bixbyite indium oxide, complex formed by molybdenum replacing indium and magnesium replacing indium, charge +1, spin 1/2, on the In site with 6 O at a mean 2.18 Å and the In site with 6 O at a mean 2.19 Å, about C1 symmetry, nucleus: In with 6 O at 2.12 to 2.29 Å, 3.34 Å from the atom with the most spin | r2SCAN on HSE06 geometries (remark: the isotropic part lacks core polarization) | A_iso(¹¹⁵In) 319 MHz | axial component of the ¹¹⁵In hyperfine tensor, (A∥ − a_iso)/2 5.78 MHz